Calculated properties

When a neutral O-site vacancy (V_O) (site 7 of 8) in MgFe2P2O8 [P1, #1] (26-atom supercell, referenced to the pure elements) is calculated with GGA-PBEsol, the E_form is 4.59 eV. We ran MACE-MPA-0 (machine-learned potential) on TiNb10 [C2/m] and found that its Hill shear modulus is 28.32 GPa, its Hill Young's modulus E_H is 80.16 GPa, its isotropic Poisson ratio (VRH) is 0.415, its speed of sound (longitudinal, polycrystalline) is 4.902 km s⁻¹, its shear sound speed (polycrystalline) is 1.867 km s⁻¹ and its Debye temperature from elastic wave velocities is 239.9 K. We ran SevenNet-0 (machine-learned potential) on HfSi2C3 [P3m1, #156] and found that its elastic stiffness c44 is 27.96 GPa and its isotropic Poisson ratio (VRH) is 0.359. When SnSiGeSe6 [C2, #5] is calculated with GGA-PBEsol, the ΔE_f is -0.27 eV/atom.